δ-Al3Pd2 (P-3m1) was studied in BLYP, where its density of states within about 0.2 eV of the Fermi energy equals 0.230 states/eV per atom.
TaMnPtAl (F-43m) was studied in r2SCAN, where its density of states within about 0.2 eV of the Fermi energy equals 0.578 states/eV per atom, its Fermi-surface average of vF equals 2.648 10⁵ m/s, its electron spin polarization in an energy window around EF equals 67.41 % and its maximum site-projected spin moment equals 0.956 Bohr magnetons.
Within PBEsol, tetragonal FeAgK2H6 (P4/mmm) is found to have a density of states within about 0.2 eV of the Fermi energy of 0.484 states/eV per atom, an electron spin polarization in an energy window around EF of -80.58 % and a maximum site-projected spin moment of 2.148 Bohr magnetons.
rhombohedral Al3Co4Si (R3) was studied in PBEsol, where its density of states within about 0.2 eV of the Fermi energy equals 0.827 states/eV per atom, its maximum site-projected spin moment equals 0.000 Bohr magnetons and its electron spin polarization in an energy window around EF equals 0.77 %.
Within LAK, PtIn2 (Fm-3m) is found to have a density of states within about 0.2 eV of the Fermi energy of 0.379 states/eV per atom and a Fermi-surface average of vF of 11.47 10⁵ m/s.
Within PBE, monoclinic Mo2NbY (P2/m) is found to have a density of states within about 0.2 eV of the Fermi energy of 1.039 states/eV per atom.
CaPbGe2O6 (P4/mmm) (on the lattice of SrPbGe2O6) was studied in PBE (remark: doubtful), where its density of states within about 0.2 eV of the Fermi energy equals 0.011 states/eV per atom.
Within PBEsol, Ir2PtPdSi4 (Pm) is found to have a density of states within about 0.2 eV of the Fermi energy of 0.147 states/eV per atom.
Within revPBE, orthorhombic Ga3Ni5 (Cmmm) ([100] axis strained uniaxially by +2%) is found to have a density of states within about 0.2 eV of the Fermi energy of 0.467 states/eV per atom.
Within PBEsol, tetragonal Ni2YSi2 (I4/mmm) ([100] axis strained uniaxially by -0.8%) is found to have a density of states within about 0.2 eV of the Fermi energy of 0.621 states/eV per atom, a total energy per atom referenced to zero strain of 0.696 meV/atom and a tension-positive uniaxial stress of -1.594 GPa.
monoclinic CdAsTe3 (C2/m) (under biaxial strain of -3% in the (001) plane, other dimensions fixed) was studied in rev-vdW-DF2, where its density of states within about 0.2 eV of the Fermi energy equals 0.295 states/eV per atom.
Within PBEsol, monoclinic SnIn5 (C2/m) (biaxially strained by +1.5% in the (010) plane) is found to have a density of states within about 0.2 eV of the Fermi energy of 0.485 states/eV per atom, a total energy per atom referenced to zero strain of 1.615 meV/atom and a mean in-plane stress σ∥ (positive = tensile) of 0.451 GPa.